Computed values

| Compound | Space group | System | Method | Remark | Result |
|---|---|---|---|---|---|
| CdI₂ | - | freestanding sheet | r²SCAN | - | electron affinity χ 3.75 eV |
| HgGeSb₂ | #160 | +1.6% axial strain in the [0001] direction | PBEsol | - | V/N 31.8 Å³/atom |
| In₂Ga₂SbBi₃ | #6 | (001) plane strained biaxially by -3.6% | MACE-MPA-0 (machine-learned potential) | - | V/N 28.9 Å³/atom |
| Hf₂Zr₅CN₆ | #8 | - | PET-OMat-S (machine-learned potential) | - | min. optical phonon freq. at Γ (imag. as negative) 103.5 cm⁻¹ |
| SrAl2Se4 | Cccm | on the lattice of SrGa2Se4 | r²SCAN | - | average distance from each atom to its closest neighbor 2.518 Å; avg. NN distance at the Al site (4 neighbors) 2.405 Å |
| InGa2AlSb4 | Pmm2 | - | GW (G₀W₀@PBE) | - | calculated minimum vertical band gap 0.703 eV |
| ScB₆N₇ | #42 | - | PET-OMat-S+D3(BJ) (machine-learned potential) | without LO-TO splitting | highest optical phonon frequency at Γ 1506 cm⁻¹ |
| Mg₂SnSiN₄ | #82 | (001) plane strained biaxially by -1% | PBEsol | - | electron band mass 0.26 m_0 |
| InAlPAs | #160 | - | optB88-vdW | - | V/N 25.0 Å³/atom |
| ordered AlP₀.₅Sb₀.₅ | #123 | - | WC | - | electronic density of states near the Fermi level (within about 0.2 eV) 0.512 states/eV per atom |
| ordered ZnSe₀.₅Te₀.₅ | #156 | - | PET-OMat-S (machine-learned potential) | - | stiffness matrix element C44 19.17 GPa; Poisson's ratio (Hill) 0.291; polycrystalline P-wave velocity 3.825 km s⁻¹; polycrystalline shear wave velocity 2.077 km s⁻¹; Debye temperature from elastic wave velocities 231.1 K |
| HfZrCl₄F₄ | #3 | - | PBE+D3(BJ) | doubtful | reciprocal of the direction-averaged inverse hole effective mass 2.056 m_0 |
| ZrRu₃C | #221 | pressurized to 6 GPa | PBE | - | min. optical phonon freq. at Γ (imag. as negative) 160.8 cm⁻¹ |
| ScSbSe2Te | - | sheet | PBE | - | average two-dimensional elastic modulus E2D 66.62 N/m |
| Hf₂CN | #74 | - | PET-OMat-S (machine-learned potential) | - | V/N 12.1 Å³/atom |
| InGaSeTe | Ima2 | - | PBE | doubtful: it includes the strain energy of another functional's geometry | formation enthalpy -0.37 eV atom⁻¹ |